gas-phase dissociative electron attachment e⁻ + Bi(vinyl)2 → Bi(vinyl) + C2H3⁻
functional: B2GP-PLYP-D3(BJ)//ωB97X-D3(BJ)
remark: not checked against measurements
thermochemical threshold energy at 0 K: 1.59 eV

amorphous SiO2 film surface with an areal OH density of 4.1/nm², reaction O-H* + HfCl4 → O-HfCl3* + HCl at a full inhibitor layer of trimethoxy(propyl)silane (bound by Si(nPr)(OMe)3 + H* → SiC5H13O2* + CH4O; 2.8 per nm²), 1.45 nm² cell, gas at 10 Pa
functional: transition-state theory on optB88-vdW//r2SCAN+rVV10
remark: not checked against measurements; an unconfirmed saddle; one patch of a glass that a learned potential made; the slab has a lower form; with estimated vibrations
Arrhenius activation energy of the reaction from the adsorbed state (250 °C): 1.19 eV
log10 of the rate constant of the reaction from the adsorbed state in s⁻¹ (250 °C): 1.7
log10 of the reverse rate constant in s⁻¹ (250 °C): 9.7
log10 of the reaction probability per collision (250 °C): -7.7

loss of one H atom from adsorbed C2H2 to the Hf/N-terminated HfN(100) surface, leaving CHC* and H*
functional: optB88-vdW//rev-vdW-DF2
remark: the same calculation in rev-vdW-DF2 missed its lab check; the program warned about an electronic state
activation barrier from the adsorbed reactant: 0.97 eV

Cu adatom on suspended single-layer 1H-MoS2 with a single Nb_Mo substitution, at the transition state for passing through
functional: r2SCAN+rVV10
shortest Cu-S distance: 2.42 Å
deformation energy of the sheet: 2.76 eV